DFT results

Cu substituting for Li in LiCo2O4 in Imma (1 in 4) was studied in DFT-r2SCAN (remark: doubtful: it includes the strain energy of another functional's geometry), where its substitution energy E_sub equals 2.04 eV. Within revPBE, a Ta-on-Hf substitution (Ta_Hf) in HfO2 in P42/nmc (1 in every 8 substituted) (remark: doubtful: it includes the strain energy of another functional's geometry) is found to have a substitution energy E_sub of 3.42 eV. An As-on-S substitution (As_S) (site 1 of 2) in Ge6S2SeTe3 in P1 (1 in every 4 substituted) was studied in DFT-PBEsol, where its substitution energy E_sub equals 0.73 eV. Within PET-OMat-S (machine-learned potential), a Pd-on-Ag substitution (Pd_Ag) in L12-ordered AgAu3 (1 in every 8 substituted) is found to have a substitution energy E_sub of -0.12 eV. Within DFT-PBEsol, Ge substituting for Ga in GaAl3O6 in R3 (1 in 4) is found to have a substitution energy E_sub of 2.86 eV. A Bi-on-Sn substitution (Bi_Sn) in GaSn in I-4m2 (1 in every 16 substituted) was studied in PET-OMAD-S (machine-learned potential), where its substitution energy E_sub equals 0.09 eV. Within PET-OMat-S (machine-learned potential), Te substituting for S (site 2 of 5) in Cd2HgZn2S5 in Cm (1 in 15) is found to have a substitution energy E_sub of 0.47 eV. A Sb-on-Te substitution (Sb_Te) in WMoSe3Te in P3m1 (1 in every 4 substituted) was studied in PBE+D3(BJ), where its substitution energy E_sub equals 1.03 eV. An Al-on-Si substitution (Al_Si) (site 2 of 2) in SnSi5C6 in P31m (1 in every 15 substituted) was studied in DFT-PBE, where its substitution energy E_sub equals 1.29 eV. Within SevenNet-l3i5+D3(BJ) (machine-learned potential), an In-on-Si substitution (In_Si) (site 2 of 3) in Ge3Si3N8 in Pm (1 in every 6 substituted) is found to have a substitution energy E_sub of 5.26 eV. Nb substituting for W in WMoO6 in P4mm (1 in 4) was studied in DFT-r2SCAN (remark: doubtful: the cell's symmetry or starting geometry may have kept it from a lower structure), where its substitution energy E_sub equals -0.14 eV. A Pb-on-In substitution (Pb_In) in InGa3Se2S2 in P3m1 (1 in every 4 substituted) was studied in PBE+D3(BJ), where its substitution energy E_sub equals 1.57 eV. Within DFT-r2SCAN, a Sn-on-Si substitution (Sn_Si) in VCoSi in F-43m (1 in every 8 substituted) (remark: doubtful: it includes the strain energy of another functional's geometry) is found to have a substitution energy E_sub of 1.76 eV. A Zr-on-Sc substitution (Zr_Sc) in ScCd3 in P63/mmc (1 in every 6 substituted) was studied in DFT-PBE, where its substitution energy E_sub equals 0.51 eV. Within vdW-DF2, a Lu-on-Ba substitution (Lu_Ba) in CaC2-type BaO2 (1 in every 8 substituted) (remark: doubtful: it includes the strain energy of another functional's geometry) is found to have a substitution energy E_sub of -1.19 eV. An Al-on-Si substitution (Al_Si) (site 1 of 4) in SnSi2C3 in Cm (1 in every 8 substituted) was studied in MACE-MPA-0 (machine-learned potential), where its substitution energy E_sub equals 0.06 eV. Within DFT-PBE, Cd substituting for Ga in zinc-blende GaSb in F-43m (1 in 16) (remark: doubtful) is found to have a substitution energy E_sub of 0.49 eV. Within PET-OMat-S (machine-learned potential), a Si-on-P substitution (Si_P) in Cs2TiPS in P2/m (1 in every 5 substituted) is found to have a substitution energy E_sub of 1.42 eV. A Bi-on-Ge substitution (Bi_Ge) (site 4 of 4) in SnSi5Ge6 in Pmm2 (1 in every 12 substituted) was studied in DFT-PBEsol (remark: doubtful), where its substitution energy E_sub equals 1.22 eV. Within DFT (LDA), a P-on-O substitution (P_O) (next to 4 Mg and 2 Zn) in Mg5ZnO6 in C2/m (1 in every 12 substituted) (remark: doubtful: it includes the strain energy of another functional's geometry) is found to have a substitution energy E_sub of 8.55 eV. A Bi-on-S substitution (Bi_S) (site 2 of 2) in Mo2S2SeTe in P3m1 (1 in every 8 substituted) was studied in LAK (remark: doubtful: it includes the strain energy of another functional's geometry), where its substitution energy E_sub equals 2.40 eV. An Al-on-Zn substitution (Al_Zn) (9-fold site) in Zn5In in R32 (1 in every 20 substituted) was studied in MACE-MPA-0 (machine-learned potential), where its substitution energy E_sub equals 0.22 eV. Within PET-OMat-S+D3(BJ) (machine-learned potential), an Al-on-Si substitution (Al_Si) (site 1 of 2) in 4H-SiC in P63mc (+1% biaxial strain in the (0001) plane, 1/16 doping) is found to have a substitution energy E_sub of 1.50 eV. Within DFT-r2SCAN, a Bi-on-Cd substitution (Bi_Cd) (next to 4 Se) in Cd5Se4Te in Cm (1 in every 15 substituted) (remark: doubtful: it includes the strain energy of another functional's geometry) is found to have a substitution energy E_sub of 2.29 eV.